DFT results

KScHBP2O9 (P-1) by DFT (r2SCAN) => mean phonon frequency (K) 115 cm-1, mean phonon frequency (Sc) 291 cm-1, mean phonon frequency (H) 1668 cm-1, mean phonon frequency (B) 847 cm-1, mean phonon frequency (P) 654 cm-1, mean phonon frequency (O) 531 cm-1
Ag2In2S3Te (C2), n-type conduction by HSE06 + spin-orbit coupling => Seebeck coefficient at 600 K (doping 1e+18 per cm³) -340 μV/K, Seebeck coefficient at 600 K (doping 1e+19 per cm³) -159 μV/K, Seebeck coefficient at 600 K (doping 1e+20 per cm³) -50 μV/K